{"compound": "ZnCd5Se3S3", "space_group": "Pm", "method": "Stillinger-Weber (force field)", "elastic Debye temperature [K]": 295.3}